FeAc2NaO6 (Fm-3m) | HSE (remark: not the ground state) | magnetic moment per atom: 0.3 μB per atom
Pd4CoFe5 (Cmmm) | DFT-LDA | magnetic moment per atom: 1.7 μB per atom
V2CdO4 (Cmcm) | optPBE-vdW (remark: not the ground state) | magnetic moment per atom: 0.1 μB per atom
GdCuAl4Ge2 (R-3m) | r²SCAN | magnetic moment per atom: 0.9 μB per atom
Ti8Fe6CoIr (I4/mmm) | r²SCAN+rVV10 (remark: doubtful) | magnetic moment per atom: 0.1 μB per atom
PbTi2ZrO6 (Fm-3m), at 8 GPa | WC (remark: doubtful) | magnetic moment per atom: 0.1 μB per atom
Mo2MnMgO8 (P2), biaxial ε∥ = +1%, (010) plane | PBEsol+U | magnetic moment per atom: 0.4 μB per atom
Al2Co8MoW (P3m1) | GGA-PBEsol | magnetic moment per atom: 0.1 μB per atom